Computed values

crystal  case  functional  remark  Gibbs free energy rise ΔG (25 °C, between the two barrier-defining points of ωB97M-V) [kJ mol⁻¹]
combined attack of H3PO4(aq) and H3O⁺(aq) that cleaves the Si–N bond in silicon nitride modeled as the cluster Si(OH)3-NHSiH3  associative route in 1 M pre-associated etchant with 3 extra explicit solvent waters  B3LYP-D4/C-PCM  this method missed its lab check; ωB97M-V's Si-N barriers are far below those from measured etch rates  26.9